Computed values

Formula; System; Functional; W–F separation for the bond that undergoes scission in the reaction [Å]; W-F MBO (bond broken on reaction); Al–C separation for the bond that undergoes scission in the reaction [Å]; Al-C MBO (bond broken on reaction); W-C internuclear distance for the bond formed in going from reactants to products [Å]; W–C Mayer BO (bond made in the reaction)
the reactant complex of the gas-phase ligand exchange WOF4 + Al(C2H5)3 → WO(C2H5)F3 + Al(C2H5)2F; singlet; ωB97X-D3(BJ); 1.91; 0.75; 1.99; 0.96; 3.78; 0.00